Computed values

Q: What does ωB97X-D3(BJ) give for gaseous Fe(O2CH)⁻ (quintet, anion of: (formato)iron)?
A: The Hirshfeld charge on the Fe atom is -0.40 e, the Hirshfeld charge on the formato ligand is -0.60 e, the Hirshfeld spin population on the Fe atom is 3.93 and the Hirshfeld spin population on the formato ligand is 0.07.

Q: What does ωB97M-V/SMD//B3LYP-D4 give for the first transition state in the aqueous cleavage of the Si-O bond of Si(OH)3-OSiH3 (a cluster model of SiO2) by HF with H3PO4 (3 further explicit waters, etchant at 1 mol/L, its parts already together, associative path; at this point: Si-F forms)?
A: The Si-O Wiberg bond order (bond to the leaving group) is 0.66, the intrinsic atomic orbital charge on the central Si is 1.92 e, the intrinsic atomic orbital charge on the leaving O is -1.03 e and the Si-F Wiberg bond order (forming bond) is 0.23.

Task: estimate the LAK on r2SCAN geometries result for an In atom (neighbours O at 2.09, 2.11, 2.12, 2.13 and 2.15 Å; nearest metal Ga at 2.93 Å; 2.5 Å from the defect) at an O vacancy (charge +1; the missing O was bonded to 1 In, 1 Ga and 2 Zn; nearest metals Ga at 1.9 Å, Zn at 2.0 Å, In at 2.5 Å, Zn at 2.6 Å and Zn at 3.3 Å) in InGaZnO₄ (amorphous) (remark: not checked against measurements; a learned potential made the glass; it may ionize in a larger cell; the isotropic part lacks core polarization; this form is never the stable one in HSE06).
Answer: isotropic ¹¹⁵In hyperfine coupling 163 MHz, principal ¹¹⁵In hyperfine value (smallest in size) 156 MHz, principal ¹¹⁵In hyperfine value (middle in size) 157 MHz and principal ¹¹⁵In hyperfine value (largest in size) 175 MHz

Q: What does PBE0-D3(BJ) give for gaseous Al(iPrCp)3?
A: The shortest Al-C distance (centre to ligand) is 2.025 Å, the longest Al-C distance (centre to ligand) is 3.446 Å, the intrinsic atomic orbital charge on the central Al is 1.14 e and the Bader charge on the central Al is 2.29 e.